First-principles data

NiAs-type CuSn, Sb on the Sn site, 1 in 16 by PBEsol → substitution energy 0.16 eV
Ge2Pd3Zr in Pmc2_1, no. 26, Al on the Ge site (next to 8 Pd and 1 Zr), 1 in 8 by r2SCAN+SOC (remark: doubtful: it includes the strain energy of another functional's geometry) → substitution energy -0.62 eV
Al2CuPt3 in P4/mmm, no. 123, Zn on the Cu site, 1 in 4 by PET-OMat-S (machine-learned potential) → substitution energy -0.57 eV
Co8ScZr3 in R3m, no. 160, Ti on the Sc site, 1 in 4 by HSE06 → substitution energy 0.15 eV
La2Rh3AuSb4 in C222, Zr substituting for La, 1 in 6 by HSE06 → substitution energy 2.73 eV
CoSnTi4 in P4/mcc, no. 124, Al on the Sn site, 1 in 4 by r2SCAN → substitution energy -0.52 eV
Pb6S5Se in P-3m1, no. 164, Te on the S site (site 2 of 3), 1 in 15 by r2SCAN+rVV10 → substitution energy 0.78 eV
CaAl4O7 in C2/c, C substituting for O (site 1 of 4), 1 in 28 by PBEsol → substitution energy 9.00 eV